First-principles data

compound	space group	case	theory	remark	result	experimental value
triclinic Pt1 Se8 Sn2 Ti1	P1	Se_i^{0} defect, 24-atom simulation cell	r2SCAN+rVV10	-	density of states within about 0.4 eV of the Fermi level 0.159 states/eV per atom	-
orthorhombic As3 Ga2 In3 Sb2	Imm2	(010)-oriented surface, film 4.3 angstroms in thickness	HSE06	-	theoretical smallest direct gap 1.038 eV	-
hexagonal In2 Mg1	P-62m	(10-10)-oriented surface, film 19.4 angstroms in thickness	r²SCAN	-	mean distance to the nearest neighbour 3.090 Å; distance between the film's outermost nuclei 18.17 Å; shortest distance between two atoms 3.008 Å	-
Nb4W3Mo2	P-3m1	-	HSE06	-	density of states within about 0.2 eV of the Fermi level 0.458 states/eV per atom	-
cubic Ir1 V3	Fm-3m	Vac_V^{0} defect (next to 8 V), in the vanadium-rich limit, using a cell of 32 atoms	r2SCAN+SOC	-	formation energy 1.87 eV	-
tetragonal Fe2 Ni2 Pd1 Pt1	P4/mmm	(110)-oriented surface, film 5.6 angstroms in thickness	PBEsol+DMFT	-	largest lasting moment of a d shell in the paramagnet 2.881 μB; largest instantaneous moment of a d shell 2.987 μB	-
HfB2	P-3m1	-	TM	-	density of states within about 0.4 eV of the Fermi level 0.091 states/eV per atom	-
MgPb3S3Se	P1	neutral Pb vacancy (site 1 of 3), 32-atom cell, from the pure elements	PBEsol	-	formation energy 2.05 eV	-
monoclinic Mg1 S4 Zn3	Cm	(010)-oriented surface, film 9.6 angstroms in thickness	PBEsol	-	ionization potential 6.18 eV	-
CoPd3Ni4	I4/mmm	(100) surface, 9.2 Å film	r²SCAN	-	surface energy 2.03 J/m²	-
trigonal In1 Si1 Te3	P-31m	2D sheet, 1-layer slab	GAM	-	ionization potential 5.09 eV	-
TiRhCuAl	F-43m	neutral Ti vacancy, 32-atom cell	HSE06	-	density of states within about 0.4 eV of the Fermi level 0.526 states/eV per atom	-
monoclinic Ga3 Sc5	C2/m	Lu_Sc defect (site 3 of 4), substitution level 1/20	PET-OMat-S (machine-learned potential)	-	substitution energy 0.06 eV	-
Hf2Pd2Te7Cl	C2/m	close pair	optB88-vdW	-	density of states within about 0.4 eV of the Fermi level 0.427 states/eV per atom	-
orthorhombic Ca1 Co1 Ga4	Pmma	(001)-oriented surface, film 20.3 angstroms in thickness	HSE06	-	density of states within about 0.2 eV of the Fermi level 0.353 states/eV per atom	-
monoclinic Nb6C5	C2/m	Na_Nb defect (site 1 of 2), substitution level 1/18	MACE-MPA-0 (machine-learned potential)	-	substitution energy 3.75 eV	-
orthorhombic As1 Cs2 Cu1	Cmcm	-	MS-PBEl	-	theoretical band gap 1.30 eV	-
cubic Cr1 Nb3	Fm-3m	(110)-oriented surface, film 9.0 angstroms in thickness	HISS	-	theoretical band gap 0.00 eV	-
1T-TiS2	-	-	rVV10	-	density of states within about 0.4 eV of the Fermi level 0.244 states/eV per atom	-
triclinic In3 S4	P-1	P_S defect (5-fold site), substitution level 1/20	r2SCAN+SOC	-	density of states within about 0.4 eV of the Fermi level 0.177 states/eV per atom	-
monoclinic Au6 Ga1 Mg5	C2/m	Ga_Mg^{0} defect (next to 8 Au, 2 Ga and 4 Mg), 24 atoms per supercell, pure elements as reference	LDA	-	formation energy 1.07 eV	-
tetragonal Cu1 Pr1 Sb2	P4/nmm	(100)-oriented surface, film 4.3 angstroms in thickness	r²SCAN	doubtful: it includes the strain energy of another functional's geometry	surface energy 0.66 J/m²	-
Ruddlesden-Popper Sr2TiO4	-	(100)-oriented surface, film 9.7 angstroms in thickness	HISS	-	ionization potential 5.31 eV	-
tetragonal Ga3 In12 N14 Si1	I-4	-	r2SCAN+D4	-	largest spin moment on one atom 0.255 μB	-
orthorhombic Pd3 S1	Cmcm	Ag_Pd defect (9-fold site), substitution level 1/24	r²SCAN	-	lattice constant a 7.425 Å; lattice constant b 5.375 Å; lattice constant c 6.349 Å; mean distance from the doped site to its 2 nearest neighbours 2.530 Å; change in volume per atom 0.372 %	-
trigonal Au2 Ni1 Pd6 Sn6	P3m1	-	TM	-	density of states within about 0.4 eV of the Fermi level 0.401 states/eV per atom	-
Al1 Ca2 F8	-	(100) slab, thickness ≈ 13 Å, indices referred to the ordered cell	SG4	-	density of states within about 0.2 eV of the Fermi level 1.032 states/eV per atom	-
tetragonal Ag1 Se5 Sn4	I4/m	(110)-oriented surface, film 13.0 angstroms in thickness	BLYP	doubtful: it includes the strain energy of another functional's geometry	surface energy 0.11 J/m²	-
Sc2Se3	C2/m	I substituting for Se (site 1 of 2), 1 in 18	r²SCAN	-	theoretical widest gap near the Fermi level 1.058 eV; theoretical gap between filled and empty levels 0.000 eV	undoped Sc2Se3 (Fddd): band gap = 2.13 eV
hexagonal In3 Pd1 Rh2 Y3	P-62m	(10-10)-oriented surface, film 12.9 angstroms in thickness	WC	doubtful: it includes the strain energy of another functional's geometry	surface energy 1.49 J/m²	-
trigonal As1 Lu1 Pd1	P31m	Au_Pd defect, substitution level 1/9	PBEsol	-	theoretical gap between filled and empty levels 0.000 eV	-
cubic C1 Ga2 Nb3	P4_132	-	HSE06	-	theoretical gap between filled and empty levels 0.000 eV	-